{"compound": "Al5HfRh6", "space_group": "Cmmm", "method": "r2SCAN", "lattice parameter along the a axis [Å]": 4.246, "b-axis length [Å]": 12.73, "lattice parameter c [Å]": 6.190, "calculated density [g/cc]": 9.236, "average nearest-neighbor distance [Å]": 2.590, "shortest nearest-neighbor distance [Å]": 2.577}
{"compound": "CrFLi2O2", "space_group": "P-3m1", "system": "Zn_Li center, substituted fraction x = 1/8", "method": "r2SCAN", "remark": "not the ground state", "lattice parameter along the a axis [Å]": 2.903, "lattice parameter c [Å]": 7.136, "average distance from the dopant site to its 6 nearest neighbors [Å]": 2.063, "volume change per atom [%]": 1.230}
{"compound": "AlCoNiTa", "space_group": "F-43m", "method": "PBEsol", "lattice parameter along the a axis [Å]": 5.898}
{"compound": "Co6HfSi6Zr2", "space_group": "I4/mmm", "system": "Ni_Co center (site 2 of 2), doped with 16.7% nickel", "method": "r2SCAN", "lattice parameter along the a axis [Å]": 3.725, "lattice parameter c [Å]": 28.75, "average distance from the dopant site to its 4 nearest neighbors [Å]": 2.239, "volume change per atom [%]": 0.650}
{"compound": "zinc-blende aluminum nitride", "method": "HSE06", "lattice parameter along the a axis [Å]": 4.365, "calculated density [g/cc]": 3.273, "average nearest-neighbor distance [Å]": 1.890, "Al–neighbour distance averaged over the 4 closest atoms [Å]": 1.890, "experiment": "a = 4.37 Å (zincblende); AlN (P63mc): density = 3.3 g/cm³ (ceramic, 99% purity)"}
{"compound": "RuIr2Co", "space_group": "I-4m2", "system": "Pt substituting for Ru, 20% Pt", "method": "r2SCAN", "lattice parameter along the a axis [Å]": 3.738, "lattice parameter c [Å]": 7.538, "average distance from the dopant site to its 12 nearest neighbors [Å]": 2.679, "volume change per atom [%]": 0.664}
{"compound": "Au5CoIn2", "space_group": "Pm", "method": "PBEsol", "lattice parameter along the a axis [Å]": 4.949, "b-axis length [Å]": 4.627, "lattice parameter c [Å]": 5.962, "calculated density [g/cc]": 15.49, "average nearest-neighbor distance [Å]": 2.812, "In–neighbour distance averaged over the 12 closest atoms [Å]": 2.894}
{"compound": "Mg7Sb", "space_group": "P-6m2", "method": "r2SCAN", "lattice parameter along the a axis [Å]": 6.310, "lattice parameter c [Å]": 5.239}
{"compound": "IrNb", "space_group": "Pmma", "system": "Ti_Ir center (site 1 of 2), substituted fraction x = 1/12", "method": "r2SCAN", "lattice parameter along the a axis [Å]": 13.82, "b-axis length [Å]": 2.891, "lattice parameter c [Å]": 4.811, "average distance from the dopant site to its 12 nearest neighbors [Å]": 2.878, "volume change per atom [%]": 0.950}
{"compound": "ordered Rb0.8K0.2F", "space_group": "I4/m", "method": "HSE06", "lattice parameter along the a axis [Å]": 8.896, "lattice parameter c [Å]": 5.636, "calculated density [g/cc]": 3.544, "average nearest-neighbor distance [Å]": 2.762, "shortest nearest-neighbor distance [Å]": 2.725}
{"compound": "YbAuSb", "space_group": "P63mc", "method": "r2SCAN", "lattice parameter along the a axis [Å]": 4.669, "lattice parameter c [Å]": 7.653, "calculated density [g/cc]": 11.30, "average nearest-neighbor distance [Å]": 2.873, "shortest nearest-neighbor distance [Å]": 2.786, "experiment": "a = 4.635, c = 7.765 Å (GaGeLi type)"}
{"compound": "CaO4Y2", "space_group": "Cmcm", "method": "r2SCAN", "lattice parameter along the a axis [Å]": 3.299, "b-axis length [Å]": 10.99, "lattice parameter c [Å]": 10.88}
{"compound": "ordered HgS0.5Se0.25Te0.25", "space_group": "Pmm2", "system": "I_Se center, substituted fraction x = 1/4", "method": "r2SCAN", "lattice parameter along the a axis [Å]": 4.397, "b-axis length [Å]": 8.752, "lattice parameter c [Å]": 6.221, "average distance from the dopant site to its 4 nearest neighbors [Å]": 3.099, "volume change per atom [%]": 2.785}
{"compound": "Au2In3", "space_group": "P-3m1", "method": "r2SCAN", "lattice parameter along the a axis [Å]": 4.568, "lattice parameter c [Å]": 6.430}
{"compound": "CaTiO3", "space_group": "Imma", "system": "F substituting for O (4-fold site), 1 in 24", "method": "r2SCAN", "lattice parameter along the a axis [Å]": 5.440, "b-axis length [Å]": 7.601, "lattice parameter c [Å]": 5.449, "average distance from the dopant site to its 2 nearest neighbors [Å]": 2.094, "volume change per atom [%]": 0.639}
{"compound": "Se10Sn2TiZr2", "space_group": "C2/m", "method": "r2SCAN+D3(BJ)", "lattice parameter along the a axis [Å]": 23.34, "b-axis length [Å]": 3.756, "lattice parameter c [Å]": 8.919}
{"compound": "Ga6Ti", "space_group": "P6_3/mmc", "system": "Mg_Ti center, substituted fraction x = 1/6", "method": "r2SCAN", "lattice parameter along the a axis [Å]": 5.550, "lattice parameter c [Å]": 8.996, "average distance from the dopant site to its 12 nearest neighbors [Å]": 2.770, "volume change per atom [%]": 1.173}
{"compound": "Co2FeInN", "space_group": "P2/m", "system": "Al_Co center, substituted fraction x = 1/12", "method": "r2SCAN", "lattice parameter along the a axis [Å]": 3.862, "b-axis length [Å]": 3.849, "lattice parameter c [Å]": 3.882, "average distance from the dopant site to its 2 nearest neighbors [Å]": 1.942, "volume change per atom [%]": 1.065}
{"compound": "Co5FePd2", "space_group": "P3m1", "method": "PBEsol", "lattice parameter along the a axis [Å]": 2.565, "lattice parameter c [Å]": 16.47, "calculated density [g/cc]": 9.972, "average nearest-neighbor distance [Å]": 2.467, "shortest nearest-neighbor distance [Å]": 2.409}
{"compound": "In2SeS", "space_group": "P3m1", "system": "As substituting for Se (site 2 of 3), 1 in 9", "method": "r2SCAN+D3(BJ)", "lattice parameter along the a axis [Å]": 3.971, "lattice parameter c [Å]": 24.55, "average distance from the dopant site to its 3 nearest neighbors [Å]": 2.571, "volume change per atom [%]": 0.018}
{"compound": "CoGa3Sc", "space_group": "Pm-3m", "method": "r2SCAN", "lattice parameter along the a axis [Å]": 6.074}
{"compound": "MoNi3", "space_group": "P6_3/mmc", "method": "r2SCAN", "lattice parameter along the a axis [Å]": 5.030, "lattice parameter c [Å]": 4.229}
{"compound": "Ir2RuSi2", "space_group": "P-3m1", "method": "r2SCAN", "lattice parameter along the a axis [Å]": 3.974, "lattice parameter c [Å]": 5.113, "calculated density [g/cc]": 12.86, "average nearest-neighbor distance [Å]": 2.412, "shortest nearest-neighbor distance [Å]": 2.388}
{"compound": "AlNY3", "space_group": "Cmcm", "method": "r2SCAN", "lattice parameter along the a axis [Å]": 3.600, "b-axis length [Å]": 12.72, "lattice parameter c [Å]": 9.642}